DFT results

Formula  Space group  Case  Method  Remark  Result
amorphous InGaZnO4 of low density (4.75 g/cm³)  -  O atom (bonded to 1 In, 1 Ga and 1 Zn; 3.22 Å from the defect) at an O vacancy holding two H (charge +2; as one H on metal and a hydroxyl; the missing O was bonded to 2 In and 1 Zn; nearest metals In at 2.0 Å, Zn at 2.5 Å, Zn at 2.8 Å, Zn at 3.7 Å and Ga at 4.0 Å)  r2SCAN  not checked against measurements; a learned potential made the glass; includes a lasting rearrangement of the glass; without the cell's charged background, about 0.2 eV higher per unit of positive charge; with the core hole its sign may differ  initial-state O 1s binding-energy shift (relative to its element's mean in the defect-free film) 0.41 eV; initial-state O 1s binding-energy shift (relative to the same atom without the defect) 0.26 eV
scission of surface-bound CH$_3$C into surface-bound CH$_3$ and a carbon adatom on the Al termination of Al$_3$Ti(110)  -  -  rev-vdW-DF2  -  C-C distance in the transition state (breaking bond) 2.19 Å; magnitude of the transition state's imaginary frequency (rigid slab) 540 cm-1; net Bader charge on the adsorbate in the transition state -2.48 e; zero-point correction to the forward barrier -0.09 eV
4H-SiC  P6$_3$mc, No. 186  Au at the Si position (Au$_{Si}$), at the 2b Wyckoff position with 4 C nearest neighbours, average distance 1.89 Å  DD-RSH-CAM  spin-orbit coupling matters here, and is left out; less sure for a partly filled d or f shell  transition level above valence band (+1/0) 0.63 eV; transition level below conduction band (+1/0) 2.70 eV; transition level above valence band (0/-1) 1.71 eV; transition level below conduction band (0/-1) 1.63 eV; transition level above valence band (-1/-2) 2.34 eV; transition level below conduction band (-1/-2) 1.00 eV
single Co atom on freestanding monolayer 1H-WSe$_2$ with one W and three adjacent Se atoms removed from the upper face  -  landing site when arriving from above  r2SCAN+rVV10  this method missed its lab check  height above the sheet's mid-plane 0.24 Å
single gas-phase pair of neutral Y and Te atoms  -  ΔE = E$_{pair}$ − ΣE_atom, lowest electronic state identified  scalar-relativistic Hartree-Fock  not checked against measurements  interaction energy (0.35 Å apart) 8085.5 eV; interaction energy (0.4 Å apart) 5556.9 eV; interaction energy (0.45 Å apart) 3965.7 eV; interaction energy (0.5 Å apart) 2936.5 eV; interaction energy (0.6 Å apart) 1711.7 eV; interaction energy (0.7 Å apart) 1020.7 eV
amorphous SiO$_2$ with an areal fluorine density of 4.1 atoms/nm²  -  etch step (*O)SiF3 + FNO(g) → *ONO + SiF4(g) (FNO breaking the last Si-O back bond; once the site has reacted with 1 HF), reacting Si initially has nearest neighbors F at 1.56, 1.57 and 1.57 Å and O at 1.61 Å and loses its bond to the one at 1.61 Å, 1.45 nm² cell  transition-state theory on HSE06-D3(BJ)//r2SCAN+rVV10  r2SCAN+rVV10 missed its lab check on barriers; a lower path may exist; one patch of a glass that a learned potential made; one site of one small amorphous model; the surface is metastable, as it has a lower form  log10 of the rate of crossing the barrier in s⁻¹ (from the gas at 1 Torr, per free site, 25 °C) -7.3; log10 of the rate of crossing the barrier in s⁻¹ (from the gas at 1 Torr, per free site, 250 °C) -4.0; log10 of the rate of crossing the barrier in s⁻¹ (from the gas at 1 Torr, per free site, 600 °C) -2.0; log10 of the rate constant of crossing the barrier in s⁻¹ (from the adsorbed state, 25 °C) 1.2
gaseous ZrCl3(OAc)  -  name: (acetato)trichlorozirconium  ωB97M-V//ωB97X-D3(BJ)  -  change in the cation's energy on relaxing from the neutral's geometry -1.02 eV; change in the anion's energy on relaxing from the neutral's geometry -0.48 eV
electron-induced heterolytic cleavage SiH(NH$_2$)$_3$ → Si(NH$_2$)$_3$⁺ + H⁻ in the gas phase  -  -  PBE0-D3(BJ)//ωB97X-D3(BJ)  not checked against measurements  thermochemical threshold energy at 0 K 8.66 eV
Ga$_2$O$_3$ with an amorphous structure  -  O atom (bonded to 3 Ga; 2.66 Å from the defect) (the lower in shift of 2 such) at an O vacancy holding one H (charge +1; as H on metal; the missing O was bonded to 3 Ga; nearest metals Ga at 1.7 Å, Ga at 1.9 Å, Ga at 2.5 Å, Ga at 3.1 Å and Ga at 3.5 Å)  r2SCAN  not checked against measurements; a learned potential made the glass; without the cell's charged background, about 0.2 eV higher per unit of positive charge; with the core hole its sign may differ  initial-state O 1s binding-energy shift (relative to its element's mean in the defect-free film) -0.44 eV; initial-state O 1s binding-energy shift (relative to the same atom without the defect) 0.21 eV
gas-phase dissociative electron attachment e⁻ + Mo(allyl)2 → Mo(allyl)⁻ + allyl  -  -  PBE0-D3(BJ)//ωB97X-D3(BJ)  not checked against measurements; a ground state's spin is unsure  thermochemical threshold energy at 0 K 2.47 eV
β-Si$_3$N$_4$  P6$_3$/m, No. 176  As at the N position (As$_{N}$), charge -3, spin 1/2, on the N site with 3 Si at a mean 1.74 Å, about C1 symmetry, nucleus: Si with 3 N at 1.86 to 1.88 Å, 2.67 Å from the atom with the most spin  PBEsol on HSE06 geometries  this charge is never the stable one; the isotropic part lacks core polarization  isotropic ²⁹Si hyperfine coupling a -7.31 MHz; axial ²⁹Si hyperfine coupling b (A∥ = a + 2b) -11.2 MHz
non-crystalline In-Zn oxide of metal composition In:Zn = 1:1  -  O atom (bonded to 1 In and 3 Zn; 3.02 Å from the defect) at an O vacancy (charge 0; the missing O was bonded to 3 In and 1 Zn; nearest metals Zn at 1.8 Å, In at 2.0 Å, In at 2.5 Å, In at 2.7 Å and Zn at 2.8 Å)  HSE06 on r2SCAN geometries  such values missed their lab check; a learned potential made the glass  quadrupole coupling C_Q of ¹⁷O 4.19 MHz
the reaction CH3CHCH* → CH3CCH* + H* on Si-terminated CoSi2(111)  -  -  harmonic transition-state theory on optB88-vdW//rev-vdW-DF2  the same calculation in rev-vdW-DF2 missed its lab check on barriers  log10 of the forward rate constant in s⁻¹ (200 °C) 3.4; log10 of the forward rate constant in s⁻¹ (300 °C) 5.1; log10 of the forward rate constant in s⁻¹ (400 °C) 6.3; log10 of the backward rate constant in s⁻¹ (300 °C, per site at unit coverages) 3.8
amorphous Al$_2$O$_3$ surface at a coverage of 7.2 OH per nm²  -  F atom (bonded to Hf; one of 3 alike) of intact adsorbed HfF4, coverage = 0.90/nm2  r2SCAN+rVV10  one small patch, and a learned potential made the glass; the surface is metastable, as it has a lower form; a bond of the surface opens  bond length F-Hf 1.92 Å; height above the adsorbate-free surface's top heavy atom 1.9 Å
adsorbate-free W(110)  -  B atom (bonded to 3 Cl, and to 3 W of the surface) of intact adsorbed BCl3, coverage = 0.88/nm2  PBEsol ΔSCF on r2SCAN+rVV10 geometries  not checked against measurements; at best metastable, as a reacted form is lower  core-level B 1s binding-energy shift (relative to B bonded to 3 Cl in gaseous BCl3, after adding the adsorbate-free surface's work function) -3.06 eV
adsorbate-free Ru(0001)  -  Hf atom (bonded to 4 N, and to Ru of the surface) of intact adsorbed Hf(NMe2)4, coverage = 0.99/nm2  RPBE ΔSCF on r2SCAN+rVV10 geometries  not checked against measurements; less sure for a transition metal in a compound  core-level Hf 4f7/2 binding-energy shift (relative to Hf bonded to 4 N in gaseous Hf(NMe2)4, after adding the adsorbate-free surface's work function) -0.16 eV
Ir(acac)3* → Ir(acac)2* + acac* on Ir(211)  -  acac: acetylacetonate  RPBE//rev-vdW-DF2  DFT didn't follow the whole path  activation barrier from the adsorbed reactant 1.51 eV; energy of the transition state relative to the gas-phase reactant 1.17 eV
gas-phase dissociative electron attachment e⁻ + tBu → Me2C=CH2 + H⁻  -  parent molecule: tert-butyl radical  r2SCAN-D4//ωB97X-D3(BJ)  not checked against measurements  thermochemical threshold energy at 0 K 1.07 eV
Mg-doped antipolar orthorhombic Pbca HfO$_2$ with 3.12% Mg on the cation sites and 1.56% charge-compensating O vacancies on the O sites  -  coherent with the (111) plane of the polar phase at +2% biaxial strain, in its own most stable orientation, one SQS supercell (Hf$_{31}$MgO$_{63}$)  r2SCAN+rVV10  not checked against measurements  shortest edge of the pseudocubic cell 5.047 Å; middle edge of the pseudocubic cell 5.091 Å; longest edge of the pseudocubic cell 5.268 Å
the reaction Ta(N(CH3)2)* + H* → Ta* + HN(CH3)2* on Al-terminated Al3Ta(110)  -  -  harmonic transition-state theory on r2SCAN+rVV10//rev-vdW-DF2  the same calculation in rev-vdW-DF2 missed its lab check on barriers; the saddle is only one stage's, and another may be higher; DFT didn't follow the whole path  log10 of the forward rate constant in s⁻¹ (200 °C, per site at unit coverages) -2.5; log10 of the forward rate constant in s⁻¹ (300 °C, per site at unit coverages) 0.1; log10 of the forward rate constant in s⁻¹ (400 °C, per site at unit coverages) 1.9; log10 of the backward rate constant in s⁻¹ (300 °C, per site at unit coverages) 7.0
amorphous In-Ga oxide (In:Ga = 1:2)  -  O atom (bonded to 1 In and 2 Ga at 1.89 to 2.05 Å), defect-free, quenched sample 2  HSE06 on r2SCAN geometries  such values missed their lab check; a learned potential made the glass  quadrupole coupling C_Q of ¹⁷O 5.11 MHz
amorphous multicomponent oxide with In, Ga and Zn cations in a mole ratio of 4:1:1  -  O atom (neighbours Ga at 1.92 Å (which has 4 O), Ga at 1.96 Å (5 O), Zn at 1.99 Å (4 O), In at 2.27 Å (6 O)), no defects, quench #4  r2SCAN  not checked against measurements; a learned potential made the glass  initial-state O 1s binding-energy shift (relative to its element's mean in the defect-free film) 0.46 eV
N-doped amorphous In-Zn-O (one N_O, In:Zn = 1:2)  -  substituting for O that had Zn neighbors at 1.92, 1.99 and 2.06 Å and one In at 2.28 Å, Fermi energy at the conduction band edge, with respect to ½N$_2$ and ½O$_2$  r2SCAN  a learned potential made the glass; not checked against measurements, and a related check on crystals missed; one site in one model  formation energy (charge +1) 4.24 eV; formation energy (charge -1) 4.09 eV
a-TiO$_2$ with a surface OH coverage of 4.1 per nm²  -  reaction O-H* + Ti(NMe2)4 → O-Ti(NMe2)3* + HNMe2 (Ti(NMe2)4 = tetrakis(dimethylamido)titanium) at a full inhibitor layer of aniline (bound by aniline + OH* → C6H6N* + H2O; 2.7 per nm²), cell footprint 1.46 nm², gas pressure set to 10 Pa  transition-state theory on optB88-vdW//r2SCAN+rVV10  not checked against measurements; a surface atom is drawn up, over an unknown barrier; one patch of a glass that a learned potential made; the top may be a constrained point on the way into the layer; with estimated vibrations  log10 of the reverse rate constant in s⁻¹ (250 °C) 4.5
the reaction CHCHCH* → CHCHC* + H* on Hf/N-terminated HfN(100)  -  -  optB88-vdW//rev-vdW-DF2  the same calculation in rev-vdW-DF2 missed its lab check; the program warned about an electronic state; a much lower path may exist  activation barrier from the adsorbed reactant 1.64 eV
bromine-passivated germanium (111) surface  -  reaction H(g) + Br* → HBr(g) (abstraction by a radical) at a surface Ge atom, A = 1.25 nm² per surface cell  RPBE//r2SCAN+rVV10  r2SCAN+rVV10 missed its lab check on barriers; no saddle was found  overall barrier (largest rise from any state to a later one, desorption included) 0.07 eV
clean NiSi(010) slab (Miller indices referred to the Pnma cell with b shortest)  -  F atom (bonded to W; F-W 1.87 Å) of intact adsorbed WF6, coverage = 0.89/nm2  r2SCAN ΔSCF on r2SCAN+rVV10 geometries  its lab check passed, but had no case like this; the thin slab distorts; the surface is metastable, as it has a lower form; partly dissociated, with a bond stretched by over 18%; at best metastable, as a reacted form is lower  core-level F 1s binding energy (from the Fermi level, calibrated to one measured line) 684.14 eV
reaction chain-C6* → CCCCC* + C* on Al/Sc-terminated Al3Sc(111)  -  chain-C6: a chain of bare carbon atoms  harmonic transition-state theory on rev-vdW-DF2  this method missed its lab check on barriers; the surface itself rearranges  log10 of the forward rate constant in s⁻¹ (200 °C) -1.9; log10 of the forward rate constant in s⁻¹ (300 °C) 0.7; log10 of the forward rate constant in s⁻¹ (400 °C) 2.5
a free-standing (112) film of 16 cation layers cut from tetragonal (P42/nmc) Hf0.5Zr0.5O2  -  indexed on a 3.6 × 3.6 × 5.2 Å cell, Hf and Zr in alternate planes, bare  PBEsol on r2SCAN+rVV10 geometries  not checked against measurements; it may have no barrier to the lower form; only metastable  surface energy (mean of both faces) 1.57 J/m2; energy relative to the bulk monoclinic (P21/c) phase 331.9 meV per cation; magnitude of the difference between its faces' vacuum levels 0.01 eV
polar orthorhombic (Pca21) HfO2 with Te on 6.25% of the cation sites  -  stress-free, one quasi-random Hf30Te2O64 cell, uniform polarization reversal with the polar and spacer layers swapping roles  PBEsol  not checked against measurements  switching barrier 84.0 meV per formula unit; energy of the reversed state relative to the start, with the dopants left in place 0.0 meV per formula unit; spontaneous polarization (half the charge switched along c) 50.1 μC/cm²
gaseous Ge(O)Me⁺  -  cation of: methyloxogermanium  ωB97M-V//ωB97X-D3(BJ)  -  ground-state spin multiplicity 1
tetragonal CuAl$_2$  I4/mcm, No. 140  solute Hf atoms, rich limits from the elemental reference phases or the onset of spontaneous vacancy formation, neglecting secondary compound phases  r2SCAN  this method missed its lab check  equilibrium activation energy of diffusion by Al vacancies, from its most stable site (Cu-rich) 1.76 eV; equilibrium activation energy of diffusion by Al vacancies, from its most stable site (Al-rich) 2.00 eV